Calculated properties

[rVV10] Mn2AlPd9 (P-3m1): mean density of states in a window of roughly ±0.4 eV centred on E_F = 0.861 states/eV per atom, electron spin polarization in an energy window around E_F = 3.12 %, largest atomic spin magnetic moment = 3.764 μB
[MS-PBEl] tetragonal KTiF₂Cl₂ (P4/mmm): mean density of states in a window of roughly ±0.4 eV centred on E_F = 0.336 states/eV per atom, electron spin polarization in an energy window around E_F = 99.92 %, largest atomic spin magnetic moment = 0.919 μB
[AM05] trigonal Ta₂C (P-31m): mean density of states in a window of roughly ±0.4 eV centred on E_F = 0.385 states/eV per atom
[PBEsol] monoclinic Na₂N₂Cl (C2/m): mean density of states in a window of roughly ±0.4 eV centred on E_F = 0.413 states/eV per atom, maximum zone-centre vibrational frequency of the computational cell = 1882 cm⁻¹
[r2SCAN] CsCl-type RhIn (Pm-3m): mean density of states in a window of roughly ±0.4 eV centred on E_F = 0.490 states/eV per atom
[HSE06+D3(BJ)] sudovikovite (PtSe₂) (remark: doubtful: it relaxed to a cell whose proportions differ from the given one's by over 8%): mean density of states in a window of roughly ±0.4 eV centred on E_F = 0.178 states/eV per atom, maximum zone-centre vibrational frequency of the computational cell = 241.3 cm⁻¹
[MS0] monoclinic InGaY₄Sb₆ (Cm): mean density of states in a window of roughly ±0.4 eV centred on E_F = 0.186 states/eV per atom
[rev-vdW-DF2] Ca2PdAuP2 (Amm2) (remark: doubtful): mean density of states in a window of roughly ±0.4 eV centred on E_F = 0.281 states/eV per atom
[HSE03] rhombohedral TiTa₃V₂N₆ (R32), cell parameters taken from TiTa₃Nb₂N₆: mean density of states in a window of roughly ±0.4 eV centred on E_F = 0.296 states/eV per atom
[optB88-vdW] monoclinic Ta₁₀MoW (C2/m): mean density of states in a window of roughly ±0.4 eV centred on E_F = 1.138 states/eV per atom
[AM05] cubic ZrMn₄Cu (F-43m): mean density of states in a window of roughly ±0.4 eV centred on E_F = 1.286 states/eV per atom
[LDA] orthorhombic TaNbNi (Ima2): mean density of states in a window of roughly ±0.4 eV centred on E_F = 1.013 states/eV per atom
[vdW-DF3-opt2] orthorhombic VCo (Cmmm): mean density of states in a window of roughly ±0.4 eV centred on E_F = 1.193 states/eV per atom
[SOGGA] orthorhombic CrB₄ (Pnnm): mean density of states in a window of roughly ±0.4 eV centred on E_F = 0.112 states/eV per atom
[r2SCAN+rVV10] orthorhombic BaSr₂FeO₅ (Immm): mean density of states in a window of roughly ±0.4 eV centred on E_F = 0.308 states/eV per atom, electron spin polarization in an energy window around E_F = -29.13 %, largest atomic spin magnetic moment = 2.553 μB
[WC] tetragonal In₂PTe (P4/mmm): mean density of states in a window of roughly ±0.4 eV centred on E_F = 0.305 states/eV per atom
[vdW-DF-C09] orthorhombic PdAg (Pmma): mean density of states in a window of roughly ±0.4 eV centred on E_F = 0.603 states/eV per atom
[optB88-vdW] monoclinic Nb₂V₄N₃ (C2): mean density of states in a window of roughly ±0.4 eV centred on E_F = 0.612 states/eV per atom
[r2SCAN] cubic Li (Im-3m): mean density of states in a window of roughly ±0.4 eV centred on E_F = 0.445 states/eV per atom
[MS0] cubic TiTe₂ (Fd-3m): mean density of states in a window of roughly ±0.4 eV centred on E_F = 0.381 states/eV per atom
[PBEsol] trigonal Nb₂V₂Au₃ (P3m1) (remark: not the ground state): mean density of states in a window of roughly ±0.4 eV centred on E_F = 1.113 states/eV per atom, electron spin polarization in an energy window around E_F = 5.83 %, VRH shear modulus G = 52.04 GPa, polycrystalline Young's modulus (Hill) = 141.7 GPa, maximum zone-centre vibrational frequency of the computational cell = 273.6 cm⁻¹, VRH Poisson's ratio = 0.361
[r2SCAN] Ti3Ni3In2Ga (Amm2): mean density of states in a window of roughly ±0.4 eV centred on E_F = 0.630 states/eV per atom, maximum zone-centre vibrational frequency of the computational cell = 278.8 cm⁻¹, excess enthalpy over a mechanical mixture of P-62m TiNiGa and P-62m TiNiIn = -2.329 meV per atom
[HSE06] orthorhombic V₃CN₂ (Ima2): mean density of states in a window of roughly ±0.4 eV centred on E_F = 0.183 states/eV per atom
[BEEF-vdW] monoclinic WAlO₄ (P2₁/c): mean density of states in a window of roughly ±0.4 eV centred on E_F = 0.501 states/eV per atom
[MS2] PdPtAg10 (C2/m): mean density of states in a window of roughly ±0.4 eV centred on E_F = 0.276 states/eV per atom
[HSE06] monoclinic Ag₂SeS (Cm) (remark: doubtful: it relaxed to a cell whose proportions differ from the given one's by over 8%): mean density of states in a window of roughly ±0.4 eV centred on E_F = 0.166 states/eV per atom, maximum zone-centre vibrational frequency of the computational cell = 298.3 cm⁻¹, excess enthalpy over a mechanical mixture of C2/m AgSe and C2/m AgS = 2.559 meV per atom
[HSE06] monoclinic La₄Pt₄MgCd (C2/m): mean density of states in a window of roughly ±0.4 eV centred on E_F = 0.497 states/eV per atom, maximum zone-centre vibrational frequency of the computational cell = 268.9 cm⁻¹
[LDA] Cu5In (P2/m): mean density of states in a window of roughly ±0.4 eV centred on E_F = 0.318 states/eV per atom
[TPSS] Rh4NiRuAl6 (I4/mmm): mean density of states in a window of roughly ±0.4 eV centred on E_F = 0.310 states/eV per atom
[HSE06] BaZnF5 (C2/c): mean density of states in a window of roughly ±0.4 eV centred on E_F = 0.378 states/eV per atom
[HSE06] orthorhombic La₂Cu₂Al₅Ga (Amm2): mean density of states in a window of roughly ±0.4 eV centred on E_F = 0.246 states/eV per atom, VRH shear modulus G = 60.07 GPa, polycrystalline Young's modulus (Hill) = 145.6 GPa, maximum zone-centre vibrational frequency of the computational cell = 331.4 cm⁻¹, excess enthalpy over a mechanical mixture of I4mm LaCuGa₃ and I4mm LaCuAl₃ = -18.49 meV per atom, VRH Poisson's ratio = 0.212
[LDA] orthorhombic BaPdSi₃ (Fmm2): mean density of states in a window of roughly ±0.4 eV centred on E_F = 0.340 states/eV per atom